First-principles data

When YFe5As [P4/nmm] is calculated with r2SCAN (remark: the magnetic order is undecided), the maximum magnetic moment on an individual atom is 2.91 μ_B, the μ0M is 1.50 T, the magnitude of the spin polarization at the Fermi level is 54 % and the energy by which FM order is favored over the best competing order is 1 meV per magnetic atom. When a neutral missing Ni atom in TaNi2Pt [Pmn2_1] (Ni-rich) is calculated with r2SCAN, the ΔEf is 1.27 eV. We ran r2SCAN on TiCuSi [I4/mmm] and found that its incompressibility is 158 GPa. We ran r2SCAN on YIn2(BO3)3 [P-3c1] and found that its calculated direct band gap is 4.58 eV. When BaPdSnSe4 [I4/mcm] is calculated with r2SCAN (remark: the magnetic order is undecided), the magnetization M is 0.23 μ_B/atom. When the (1-10) surface of WMoO6 [P-1] is calculated with r2SCAN+rVV10, the E_vac − E_VBM (semilocal DFT) is 8.19 eV and the semi-local DFT electron affinity (EA) is 5.91 eV. When U4Zr5C9 [I4/mmm] is calculated with r2SCAN, the volume is 14.1 Å³ per atom. We ran derived from the study of a defect (r2SCAN, against HSE06's band edges), and from the study of self-trapping (r2SCAN, with the carrier's self-interaction removed) on Sc2WO6 [P321] and found that its ΔE for replacing h⁺ with H⁺ is -1.91 eV. We ran r2SCAN on Lu2O2Te [Pnma] and found that its volume is 17.8 Å³ per atom. We ran r2SCAN on the (10-13) surface of Mo2GaN [P63/mmc] and found that its specific surface energy is 1.57 J m⁻². We ran r2SCAN on Bi4Nb10TcTeO36 [P-1] (remark: the magnetic order is undecided) and found that its magnetization M is 0.06 μ_B/atom. We ran r2SCAN+rVV10 on Mg19Cd5Te23 [Amm2] and found that its volume is 32.9 Å³ per atom. When ZnBe4Se5 [P21] is calculated with G₀W₀@r2SCAN (with r2SCAN's spin-orbit coupling added), the calculated minimum direct band gap (G0W0+SOC) is 4.89 eV and the calculated energy difference between the lowest direct and fundamental quasiparticle gaps (G₀W₀ including spin–orbit coupling) is 0.37 eV. We ran r2SCAN on the (2-1-11) facet of Fe12CN2 [P312] and found that its specific surface energy is 1.96 J m⁻². We ran HSE06 on Bi2WO6 [C2/m] and found that its calculated direct band gap is 3.33 eV and its calculated energy gap including spin-orbit interaction is 3.07 eV. When BiB2Se4 [P4/nnc] is calculated with HSE06, the calculated bandgap energy is 2.54 eV. When ReGaAl [I4mm] is calculated with r2SCAN, the formation energy is -0.13 eV per atom. We ran r2SCAN on NdPt3Be2 [P6/mmm] and found that its volume is 15.3 Å³ per atom. We ran PBEsol on Tc3H [P6_3/mmc] and found that its formation energy is -0.10 eV per atom. When Sc2RuAl3 [P6_3/mmc] is calculated with r2SCAN, the volume is 17.2 Å³ per atom. We ran r2SCAN+rVV10 on Na6BiS2 [P-3m1] and found that its incompressibility is 25 GPa. When Na2InGaGe4N8 [Pc] is calculated with r2SCAN+rVV10, the formation energy is -0.36 eV per atom. When the (201) facet of CuScI4 [C2/m] is calculated with r2SCAN+D4, the specific surface energy is 0.14 J m⁻². When K5LaBi4Te10 [I41/a] is calculated with r2SCAN+rVV10, the shear modulus of elasticity is 18 GPa and the modulus of elasticity in tension is 46 GPa. We ran r2SCAN on PbScAlS4 [C2/m] and found that its formation energy is -1.41 eV per atom. We ran r2SCAN on CaPaSb2 [I4_1/amd] and found that its volume is 32.0 Å³ per atom. When Zr5In4 [I4/mmm] (NSP calculation) is calculated with r2SCAN, the formation energy is -0.24 eV per atom. We ran r2SCAN on Cs3Sc8Zr4O8N8 [P321] and found that its volume is 14.2 Å³ per atom. We ran r2SCAN+rVV10 on CsScWO3F4 [P1] and found that its magnetization M is 0.00 μ_B/atom. When the (01-18) facet of NaTi2TaN4 [R3m] is calculated with r2SCAN, the specific surface energy is 1.14 J m⁻². When Hf15ReC16 [Im-3m] is calculated with r2SCAN, the formation energy is -0.97 eV per atom. We ran HSE06 on Ag2Au4Ga3Al3O12 [P2/m] and found that its magnetization M is 0.00 μ_B/atom.